DFT results

Formula, Symmetry, Case, Theory, Result
SiO₂, "P2₁3, #198", "neutral silicon-site vacancy (V_{Si}) (site 1 of 2), supercell of 24 atoms", r2SCAN meta-GGA, net spin moment of the cell 4 μB
MgZnGe₂O₆, "R3, #146", "neutral zinc-on-germanium antisite defect (Zn_{Ge}) (site 1 of 2), supercell of 40 atoms", GGA-PBEsol, net spin moment of the cell 2 μB; largest spin moment on one atom 0.192 μB